Computed values

Crystal & Symmetry & System & Method & Remark & Result \\
\hline
MgB2S4 & I4/m & - & SevenNet-l3i5 (machine-learned potential) & - & min. optical phonon freq. at Γ (imag. as negative) 70.85 1/cm \\
Be$_{2}$CuAlTe$_{4}$ & No. 121 & - & DFT (LDA) & - & mean atomic volume 23.7 Å³ per atom \\
ScIn2Al2N5 & R3m & - & PET-OMat-S (machine-learned potential) & - & B$_{0}$ 144 GPa \\
In$_{2}$CuVS$_{4}$ & No. 38 & - & DFT-HSE06 & - & DOS within ~0.2 eV of E$_{F}$ 0.040 states/eV per atom; spin polarization near the Fermi level 53.87 %; maximum site-projected spin moment 2.005 μB \\
AgCuHgSnTe4 & I-4 & +3% uniaxial strain along [100] & PBEsol0 & doubtful: the run may have ended in a false, metastable or unconverged electronic or spin state & calculated minimum direct energy gap 0.248 eV \\
Ca2Lu2O5 & P4/mmm & - & DFT-PBEsol & - & min. optical phonon freq. at Γ (imag. as negative) -165.6 1/cm; orientationally averaged electronic relative permittivity ε$_{r}$,∞ 4.442; zero-frequency electronic refractive index (directional average) 2.108 \\
Sc4PdPt2Ga & R-3m & +0.75% uniaxial strain along [0001] & DFT-HSE06 & - & mean atomic volume 18.1 Å³ per atom \\
Co$_{2}$Cu$_{3}$In$_{5}$ & No. 156 & - & DFT-PBEsol & doubtful & total magnetic moment per atom 0.13 μ_B/atom \\
VPtSe2Te2 & P-3m1 & on the lattice of TaPtSe2Te2 & r²SCAN+rVV10 & - & average nearest-neighbour interatomic distance 2.619 angstrom; mean distance between the vanadium site and the 6 closest atoms 2.726 angstrom \\
uranium borocarbide (UBC) & No. 63 & +2.4% (001) biaxial strain, out-of-plane dimension fixed & DFT-HSE06 & - & DOS within ~0.2 eV of E$_{F}$ 0.591 states/eV per atom; elastic strain energy 25.66 meV per atom; mean biaxial stress (tension positive) 14.20 GPa \\
BaBi$_{2}$ & No. 12 & - & DFT-r2SCAN & - & formation energy per atom -0.72 eV/atom \\
RbTlCu$_{2}$H$_{4}$ & No. 216 & - & DFT-HSE06 & - & ρ$_{calc}$ 6.022 g/cm^3; average nearest-neighbour interatomic distance 2.060 angstrom; unit-cell edge length a 7.744 angstrom; mean distance between the thallium site and the 20 closest atoms 3.267 angstrom \\